First-principles data

crystal, symmetry, functional, result
hexagonal SnPdU, P6₃/mmc, r2SCAN meta-GGA, uranium 6d density of states at the Fermi energy per eV per uranium atom 0.20; uranium 5f density of states at the Fermi energy per eV per uranium atom 0.78; palladium 4d density of states at the Fermi energy per eV per palladium atom 0.15; tin 5s density of states at the Fermi energy per eV per tin atom 0.017; tin 5p density of states at the Fermi energy per eV per tin atom 0.17
orthorhombic Au₇Pd₅Sr, Imm2, r2SCAN meta-GGA, strontium 4d density of states at the Fermi energy per eV per strontium atom 0.17; palladium 4d density of states at the Fermi energy per eV per palladium atom 0.57; gold 5d density of states at the Fermi energy per eV per gold atom 0.11
Sr2CuAsP, Pmmn, r2SCAN+rVV10, strontium 4d density of states at the Fermi energy per eV per strontium atom 0.13; copper 3d density of states at the Fermi energy per eV per copper atom 0.22; arsenic 4s density of states at the Fermi energy per eV per arsenic atom 0.008; arsenic 4p density of states at the Fermi energy per eV per arsenic atom 0.56; phosphorus 3p density of states at the Fermi energy per eV per phosphorus atom 0.39
TaFe2Pd, P4/mmm, r2SCAN meta-GGA, tantalum 5d density of states at the Fermi energy per eV per tantalum atom 0.24; iron 3d density of states at the Fermi energy per eV per iron atom 0.65; palladium 4d density of states at the Fermi energy per eV per palladium atom 0.14
tetragonal SnGa₂Mg₂, P4/mbm, r2SCAN meta-GGA, gallium 4s density of states at the Fermi energy per eV per gallium atom 0.098; gallium 4p density of states at the Fermi energy per eV per gallium atom 0.38; tin 5s density of states at the Fermi energy per eV per tin atom 0.081; tin 5p density of states at the Fermi energy per eV per tin atom 0.43
Sr3Cu6P5, Pmmn, r2SCAN meta-GGA, strontium 4d density of states at the Fermi energy per eV per strontium atom 0.16; copper 3d density of states at the Fermi energy per eV per copper atom 0.19; phosphorus 3p density of states at the Fermi energy per eV per phosphorus atom 0.51
MgZn5Ga6, P2/m, r2SCAN meta-GGA, zinc 3d density of states at the Fermi energy per eV per zinc atom 0.012; gallium 4s density of states at the Fermi energy per eV per gallium atom 0.11; gallium 4p density of states at the Fermi energy per eV per gallium atom 0.33
monoclinic Zn₄Ag₂Sr₃, C2/m, r2SCAN meta-GGA, strontium 4d density of states at the Fermi energy per eV per strontium atom 0.88; silver 4d density of states at the Fermi energy per eV per silver atom 0.033; zinc 3d density of states at the Fermi energy per eV per zinc atom 0.005